DFT results

Task: estimate the DFT-r2SCAN result for the H$_\text{i}$-N$_\text{O}$ complex in cubic scandia (defect charge of 0) (remark: such values missed their lab check, which had only other elements).
Answer: Sc 2p E$_{B}$(defective) − E$_{B}$(pristine) in the initial-state picture for an atom 4.5 Å from the defect centre -0.05 eV and Sc 2p E$_{B}$(defective) − E$_{B}$(pristine) in the initial-state picture for an atom 5.0 Å from the defect centre -0.05 eV